[r²SCAN] wurtzite AlN with Mg on 25% of the cation sites and Ta on 12.5% of the cation sites, (0001) film at +2% biaxial strain, one quasi-random Al30Mg12Ta6N48 cell, single domain (remark: not checked against measurements): elastic constant C11 = 283 GPa, elastic constant C12 = 109 GPa, elastic constant C13 = 109 GPa, elastic constant C33 = 175 GPa, elastic constant C44 = 105 GPa
[r²SCAN] (Mg, Ta)-codoped w-GaN with Mg on 25% and Ta on 12.5% of cation sites, stress-free, one quasi-random Ga30Mg12Ta6N48 cell, single domain (remark: not checked against measurements): elastic constant C11 = 282 GPa, elastic constant C12 = 119 GPa, elastic constant C13 = 98 GPa, elastic constant C33 = 260 GPa, elastic constant C44 = 77 GPa
[LDA] polar orthorhombic (Pca21) ZrO2 with Mo on 12.5% of the cation sites and compensating vacancies on 6.25% of the cation sites, stress-free, one quasi-random Zr26Mo4O64 cell, single domain, axis 1 the long one and 3 along the polarization as counted from fluorite (remark: not checked against measurements): elastic constant C11 = 270 GPa, elastic constant C22 = 318 GPa, elastic constant C33 = 326 GPa, elastic constant C23 = 116 GPa, elastic constant C13 = 93 GPa, elastic constant C12 = 117 GPa
[LDA] polar orthorhombic (Pca21) Hf0.25Zr0.75O2 with uncompensated vacancies on 1.56% of the O sites, stress-free, one quasi-random Zr24Hf8O63 cell, single domain, axis 1 the long one and 3 along the polarization as counted from fluorite (remark: not checked against measurements): elastic constant C11 = 405 GPa, elastic constant C22 = 390 GPa, elastic constant C33 = 358 GPa, elastic constant C23 = 130 GPa, elastic constant C13 = 129 GPa, elastic constant C12 = 169 GPa
[PBEsol] (Ca, Hf)-codoped w-AlN with Ca on 16.7% and Hf on 16.7% of cation sites, (0001) film at -1% biaxial strain, one quasi-random Al32Ca8Hf8N48 cell, single domain (remark: not checked against measurements): elastic constant C11 = 265 GPa, elastic constant C12 = 134 GPa, elastic constant C13 = 117 GPa, elastic constant C33 = 225 GPa, elastic constant C44 = 71 GPa
[LDA] polar orthorhombic Hf₀.₅Zr₀.₅O₂ (space group 29) with cation-site Mn at 6.25% and compensating O vacancies on 3.12% of the O sublattice, stress-free, one quasi-random Hf15Zr15Mn2O62 cell, single domain, axis 1 the long one and 3 along the polarization as counted from fluorite (remark: not checked against measurements): elastic constant C11 = 371 GPa, elastic constant C22 = 372 GPa, elastic constant C33 = 375 GPa, elastic constant C23 = 132 GPa, elastic constant C13 = 126 GPa, elastic constant C12 = 153 GPa
[r²SCAN+rVV10] polar orthorhombic (Pca21) ZrO2 with Ce on 12.5% of the cation sites, with the dopants filling adjacent cation planes in turn, normal to the polar phase's b axis, stress-free, Zr28Ce4O64 cell, single domain, axis 1 the long one and 3 along the polarization as counted from fluorite (remark: not checked against measurements): elastic constant C11 = 348 GPa, elastic constant C22 = 380 GPa, elastic constant C33 = 370 GPa, elastic constant C23 = 133 GPa, elastic constant C13 = 117 GPa, elastic constant C12 = 141 GPa
[LDA] C/O co-substituted wurtzite-type AlN with anion fractions x_C = 2.08% and x_O = 2.08%, stress-free, Al48CN46O cell, single domain (remark: not checked against measurements): elastic constant C11 = 393 GPa, elastic constant C12 = 145 GPa, elastic constant C13 = 109 GPa, elastic constant C33 = 346 GPa, elastic constant C44 = 115 GPa
[r²SCAN] wurtzite ZnO with Na on 16.7% of the cation sites and Al on 16.7% of the cation sites, stress-free, one quasi-random Zn32Na8Al8O48 cell, single domain (remark: not checked against measurements): elastic constant C11 = 173 GPa, elastic constant C12 = 99 GPa, elastic constant C13 = 86 GPa, elastic constant C33 = 162 GPa, elastic constant C44 = 37 GPa
[PBEsol] polar orthorhombic ZrO₂ with Ti substituting for 6.25% of the cations, (001) film at +1% biaxial strain, one quasi-random Zr30Ti2O64 cell, single domain, axis 1 the long one and 3 along the polarization as counted from fluorite (remark: not checked against measurements): elastic constant C11 = 258 GPa, elastic constant C22 = 345 GPa, elastic constant C33 = 340 GPa, elastic constant C23 = 104 GPa, elastic constant C13 = 69 GPa, elastic constant C12 = 82 GPa
[LDA] wurtzite GaN with Be on 8.33% of the cation sites and O on 8.33% of the anion sites, stress-free, one quasi-random Ga44Be4N44O4 cell, single domain (remark: not checked against measurements): elastic constant C11 = 346 GPa, elastic constant C12 = 129 GPa, elastic constant C13 = 98 GPa, elastic constant C33 = 398 GPa, elastic constant C44 = 93 GPa
[r²SCAN+rVV10] wurtzite AlN with Zn on 8.33% of the cation sites and Ti on 8.33% of the cation sites, (0001) film at -1% biaxial strain, one quasi-random Al40Zn4Ti4N48 cell, single domain (remark: not checked against measurements): elastic constant C11 = 389 GPa, elastic constant C12 = 158 GPa, elastic constant C13 = 119 GPa, elastic constant C33 = 359 GPa, elastic constant C44 = 105 GPa
[PBEsol] polar orthorhombic ZrO₂ (space group 29) with cation-site Al at 6.25% and compensating O vacancies on 1.56% of the O sublattice, (111) film at +1% biaxial strain, one quasi-random Zr30Al2O63 cell, single domain, axis 1 the long one and 3 along the polarization as counted from fluorite (remark: not checked against measurements): elastic constant C11 = 284 GPa, elastic constant C22 = 352 GPa, elastic constant C33 = 368 GPa, elastic constant C23 = 123 GPa, elastic constant C13 = 89 GPa, elastic constant C12 = 109 GPa
[PBEsol] wurtzite GaN with Ca on 8.33% of the cation sites and Ti on 8.33% of the cation sites, (0001) film at +2% biaxial strain, one quasi-random Ga40Ca4Ti4N48 cell, single domain (remark: not checked against measurements): elastic constant C11 = 263 GPa, elastic constant C12 = 104 GPa, elastic constant C13 = 94 GPa, elastic constant C33 = 257 GPa, elastic constant C44 = 80 GPa
[HSE06] ferroelectric Pca21-phase Hf₀.₇₅Zr₀.₂₅O₂ with uncompensated V_O (6.25% of O sites), stress-free, one quasi-random Hf24Zr8O60 cell, single domain, axis 1 the long one and 3 along the polarization as counted from fluorite (remark: not checked against measurements): elastic constant C11 = 366 GPa, elastic constant C22 = 391 GPa, elastic constant C33 = 363 GPa, elastic constant C23 = 123 GPa, elastic constant C13 = 106 GPa, elastic constant C12 = 142 GPa
[r²SCAN] polar orthorhombic Hf₀.₅Zr₀.₅O₂ (space group 29) with cation-site Be at 3.12% and compensating O vacancies on 1.56% of the O sublattice, (001) film at +2% biaxial strain, one quasi-random Zr16Hf15BeO63 cell, single domain, axis 1 the long one and 3 along the polarization as counted from fluorite (remark: not checked against measurements): elastic constant C11 = 210 GPa, elastic constant C22 = 353 GPa, elastic constant C33 = 343 GPa, elastic constant C23 = 104 GPa, elastic constant C13 = 57 GPa, elastic constant C12 = 61 GPa